compound  case  method  remark  result
clean TiN(100) surface  bis(ethylcyclopentadienyl)ruthenium adsorbed on a full inhibitor layer of 1-octanethiol (bound by OctSH → C8H17S* + ½ H2; 5.6 per nm²), 1.78 nm² of surface per supercell  r²SCAN+rVV10  not checked against measurements; its electronic state is in doubt  energy of molecular adsorption, with negative values meaning bound -0.48 eV
pristine Ru(0001)  reaction C3H4F3S* → C3H4F3* + S* at a full inhibitor layer of CF3C2H4SH (bound by CF3C2H4SH → C3H4SF3* + ½ H2; 5.7 per nm²), 1.57 nm² of surface per supercell  rev-vdW-DF2//r²SCAN+rVV10  r2SCAN+rVV10 missed its lab check on layers' densities and losses  energy barrier 0.82 eV
amorphous HfO2 with 6.7 OH per nm², carrying the product of Ru(dmbd)(CO)3 → Ru(dmbd)(CO)2* + CO  reaction Ru(dmbd)(CO)2* + H2 → RuH(CO)2(dmbd·H)*, 1.19 nm² cell, gas at 10 Pa  transition-state theory on r²SCAN+rVV10  not checked against measurements; one patch of a glass that a learned potential made; the precursor's own reaction is doubtful  log₁₀ of the Arrhenius prefactor for the surface reaction starting from the adsorbed state, in s⁻¹, at 250 °C 11.1; log10 of the rate constant from the adsorbed state in s⁻¹ at 250 °C -3.8
pristine Cu(111)  reaction HfCl4 → HfCl3* + Cl* at a full inhibitor layer of isopropanol (bound by iPrOH → C3H7O* + ½ H2; 3.4 per nm²), less one molecule per cell,, in-plane cell area 1.48 nm², pressure of the gas 10 Pa  transition-state theory on optB88-vdW//r²SCAN+rVV10  not checked against measurements; a lower path may exist; with estimated vibrations  Arrhenius activation energy of the surface reaction starting from the adsorbed state at 250 °C 0.36 eV; log10 of the rate constant from the adsorbed state in s⁻¹ at 250 °C 9.6; log10 of the rate constant of the reverse reaction in s⁻¹ at 250 °C 10.5; log10 of the forward rate per site in s⁻¹ at 250 °C, ignoring the reverse reaction 3.8
wurtzite CoO(0001) with 5.7 bridging OH per nm² (a model of cobalt's native oxide)  (cyclopentadienyl)tris(dimethylamido)hafnium adsorbed, 1.40 nm² cell  optB88-vdW//r²SCAN+rVV10  not checked against measurements; includes a rearrangement of the surface; this method nearly closes the oxide's gap  energy of molecular adsorption, with negative values meaning bound -1.64 eV
amorphous Al2O3 with 7.2 OH per 100 Å² of surface  reaction C6H15OSi* + H2 → C6H16OSi + H* at a full inhibitor layer of butyl(dimethylamino)dimethylsilane (bound by SiMe2(nBu)(NMe2) + H* → SiC6H15* + C2H7N; 2.7 per nm²), in-plane cell area 1.11 nm², pressure of the gas 10 Pa  transition-state theory on HSE06-D3(BJ)//r²SCAN+rVV10  r2SCAN+rVV10 missed its lab check on layers' densities and losses; one patch of a glass that a learned potential made; the slab has a lower form  Arrhenius activation energy of the surface reaction starting from the adsorbed state at 250 °C 1.81 eV; log10 of the rate constant from the adsorbed state in s⁻¹ at 250 °C -5.9; log10 of the rate constant of the reverse reaction in s⁻¹ at 250 °C 12.6; lg of the reactive collision probability at the surface at 250 °C -20.3
bare Pt(111)  reaction [C5H4N]* + MoO2Cl2 → Cl* + [C5H4N]MoO2Cl* at a full inhibitor layer of pyridine (bound by pyridine → C5H4N* + ½ H2; 4.2 per nm²), 1.67 nm² cell  r²SCAN+rVV10  an unconfirmed saddle  reacting Mo···N separation at the transition state 2.59 angstrom; reacting Mo···Cl separation at the transition state 2.53 angstrom; reacting Cl···Pt separation at the transition state 2.43 angstrom
bare Co(0001)  reaction Ru(tmm)(CO)3 → Ru(tmm)(CO)2* + CO* (Ru(tmm)(CO)3 = tricarbonyl(trimethylenemethane)ruthenium) at a full inhibitor layer of butanal (bound by butanal → C4H7O* + ½ H2; 6.1 per nm²), less one molecule per cell,, 1.47 nm² cell  r²SCAN+rVV10  not checked against measurements; a spectator ligand has slipped on or left its metal; the inhibitors move aside, over an unknown barrier; the reference layer relaxed to a lower form  reaction energy from the separated reactants to the adsorbed products 1.07 eV